Computed values

compound	system	method	remark	nuclear quadrupole coupling constant C_Q of ⁶⁷Zn [MHz]	η$_Q$
amorphous In-Zn oxide (In:Zn = 1:5)	Zn atom (bonded to 4 O at 1.95 to 2.10 Å), defect-free, quenched sample 6	r²SCAN	such values missed their lab check; a learned potential made the glass; the sign means little, as η is near 1	16.5	0.92